tetragonal C₂PtU₂ (space group #139); DFT-r2SCAN; bare intraband plasma frequency ħω_p 3.11 eV; smallest principal Drude plasma energy ħω_p 1.61 eV; first (lowest) plasmon energy 16.76 eV; solar absorptance of an opaque sample 51 %; T_vis of a 10 nm film 26 %; spectral width of the hyperbolic regime 0.00 eV